First-principles data

isolated Mn adatom on Ni(100) by RPBE → shortest distance to an Ni atom at the transition state of the lowest-barrier hop 2.34 angstrom, height above the topmost atom of the clean surface at the saddle point of the lowest-barrier hop 1.89 angstrom, net Bader charge at the saddle point of the lowest-energy hopping path 0.49 e, magnitude of the adatom's Hirshfeld spin moment at the transition state of the lowest-barrier hop 4.44 Bohr magnetons